Computed values

1. the gas-phase ligand exchange Sc(MeCp)3 + Al(CH3)3 → Sc(MeCp)2(CH3) + Al(MeCp)(CH3)2: ωB97X-D3(BJ) first reactant's reacting Sc–C bond length 2.50 angstrom, BO_Mayer(Sc–C) of the reacting bond in reactant 1 1.63, Hirshfeld charge q_Sc in reactant 1 0.42 e, r(Al-C) for the reacting bond of reactant 2 1.96 angstrom, Mayer bond order of the second reactant's reacting aluminum–carbon bond 1.05, q(Al) (Hirshfeld, second reactant) 0.59 e